HSE06 ΔSCF on r2SCAN+rVV10 geometries gives an N atom (bonded to 2 C and Hf; one of 2 alike) of intact adsorbed HfCp(NMe2)3 on bare (110) face of GaAs (θ = 0.74 nm⁻²) (remark: not checked against measurements) a core-level shift of N 1s, referenced to N bonded to 2 C and Hf in isolated HfCp(NMe2)3, mean of 3 such atoms of 0.24 eV.
HSE06 on r2SCAN geometries predicts that an In atom (with a share of the trapped electrons; neighbours O at 2.08, 2.11 and 2.18 Å; nearest metal In at 2.96 Å; 1.5 Å from the defect) at an O vacancy (charge 0; the missing O was bonded to 3 In; nearest metals In at 1.5 Å, In at 2.2 Å, In at 2.6 Å, In at 3.5 Å and Zn at 3.5 Å) in amorphous In-Ga-Zn oxide (In:Ga:Zn = 5:1:6) (remark: such values missed their lab check, which had only other elements; a learned potential made the glass; includes a lasting rearrangement of the glass; the sign means little, as η is near 1) has a ¹¹⁵In quadrupolar coupling constant C_Q of -200 MHz and an EFG tensor asymmetry of 0.85.
r2SCAN gives a Zn atom (bonded to 4 O; 3.91 Å from the defect) at an O vacancy holding one H (charge +1; as H on metal; the missing O was bonded to 4 Zn; nearest metals Zn at 1.8 Å, Zn at 1.9 Å, Zn at 2.6 Å, Zn at 2.7 Å and Zn at 3.1 Å) in a-Ga-Zn-O (cation ratio Ga:Zn = 1:5) (remark: such values missed their lab check; a learned potential made the glass) a ⁶⁷Zn quadrupole coupling constant (C_Q) of -46.4 MHz and an EFG tensor asymmetry of 0.25.
r2SCAN gives the cobalt-containing Σ = 3 (111)[1-10] symmetrical tilt (coherent twin) boundary in face-centred cubic Ir (substitutional (Ir replaced), solute loading 5.21 atoms per nm²) a minimum Co-Ir distance of 2.67 Å, a q_Bader(Co solute) of 0.57 e, a dilation normal to the GB plane relative to the clean GB of -0.09 Å and a Co dopant magnetic moment of 1.97 μ_B.
DD-r2SCAN predicts that yttrium substituting for germanium in alpha-quartz GeO2 in P3_121 (spin magnetic moments of 1 and 0 μB in charge states 0 and -1, respectively) (remark: the same atoms are lower as another defect; such values missed their lab check) has a vertical emission energy for radiative capture of an electron by the defect in charge state 0 of 2.51 eV, a vertical excitation energy from the defect level to the CBM, initial charge state -1 of 6.20 eV, a photon energy of vertical emission on hole capture at charge -1, if radiative of 1.63 eV and a vertical photoionization energy for hole emission from charge state 0 of 5.31 eV.
HSE06 predicts that zinc substituting for aluminum in rhombohedral LaAlO3 in R-3c (lowest-energy configuration for each charge state) (remark: rough, as the host's stress is far from linear; the supercell may bias an open shell's anisotropy; not checked against measurements) has a minimum principal component of the elastic dipole tensor for q = 0 (positive = expansive) of 5.5 eV, a second-largest principal component of the elastic dipole tensor for charge state 0 (positive if the defect expands the lattice) of 13.4 eV and a maximum eigenvalue of the elastic dipole tensor P_ij for q = 0 (positive = expansive) of 15.1 eV.
r2SCAN gives an O vacancy near the interface of amorphous HfO2 on amorphous Al2O3 (4.1 Å into the amorphous Al2O3 from interface 1, at a site bonded to 3 Al) (remark: one site in one model; a metastable level in HSE06; not converged with the cell's size; the same calculation in HSE06 missed its lab check) an ε(+1/0) − E_VBM, a-HfO2 of 2.99 eV.
r2SCAN gives C diffusion along the coincidence interface of Mo(110) with N-terminated wurtzite AlN(000-1) (lattices matched 6:5 by surface cells, in-plane rotation 19.5°, AlN lattice strained to fit by 1.4% and -0.6%) (remark: this method missed its lab check; an idealized interface; some host atoms leave their sites in the lowest form) a Q = E_f + E_m along [-111] (E_f = 0 if no defect must form) of 1.88 eV, a Q = E_f + E_m along [1-12] (E_f = 0 if no defect must form) of 1.88 eV, an activation energy in the easiest direction minus the bulk value of 0.56 eV and a Q_gb − Q_v + E_seg (minimum over directions, E_seg < 0 for segregation) of -0.69 eV.